First-principles data

## AlCV2 MAX phase (P6_3/mmc), Ta-on-vanadium substitution, 1 out of 16
PBEsol results
substitution energy: 0.2 eV

## HfO3Sr (Cmcm), Ca-on-Sr substitution (4-fold site), 1 out of 8
LDA results
remark: doubtful: it includes the strain energy of another functional's geometry
substitution energy: 0.1 eV

## InNa5O4 (Pmmn), S-on-O substitution (site 1 of 2), 1 out of 16
LDA results
remark: doubtful: it includes the strain energy of another functional's geometry
substitution energy: 1.7 eV

## rhombohedral BiAlO3 (R3c), P substituting for Al, 1 in 8
HSE06 results
substitution energy: 6.1 eV

## Cl3Co (C2/m), Ir-on-Co substitution, 1 out of 8
TM results
remark: doubtful: it includes the strain energy of another functional's geometry
substitution energy: 0.9 eV

## alpha-Cu3O8V2, Bi-on-Cu substitution (4-fold site), 1 out of 6
PBEsol results
substitution energy: -1.3 eV

## CZr2 (C2/m), F-on-C substitution, 1 out of 12
r2SCAN results
substitution energy: -1.2 eV

## Ga5Rh3 (P-1), Hg-on-Ga substitution (site 2 of 5), 1 out of 20
PBEsol results
substitution energy: 1.6 eV

## KSb (P2_1/c), Rb-on-K substitution (next to 2 K and 7 Sb), 1 out of 16
SCAN results
remark: doubtful: it includes the strain energy of another functional's geometry
substitution energy: 0.0 eV

## HfZrInAl (P4mm), Ge substituting for Al, 1 in 8
PET-OMat-S (machine-learned potential) results
substitution energy: -0.2 eV

## rock-salt InP (Fm-3m), Ni substituting for In, 1 in 16
HSE06 results
substitution energy: 0.1 eV

## CoO4V (C2/m), Ti-on-vanadium substitution, 1 out of 6
PBEsol results
substitution energy: -0.7 eV

## LiNbO3-type GeO3Zn, As-on-Zn substitution, 1 out of 8
LDA results
remark: doubtful: it includes the strain energy of another functional's geometry
substitution energy: 3.5 eV

## Mg5P8 (C2/m), Be-on-Mg substitution (site 3 of 3), 1 out of 20
LDA results
remark: doubtful: it includes the strain energy of another functional's geometry
substitution energy: 1.9 eV

## Ga8Mg2Pd (Cmmm), In-on-Ga substitution (site 1 of 3), 1 out of 24
PBEsol results
substitution energy: 0.1 eV

## Al8MgSr3 (R3m), Tl-on-Al substitution (site 2 of 4), 1 out of 32
r2SCAN results
substitution energy: 0.2 eV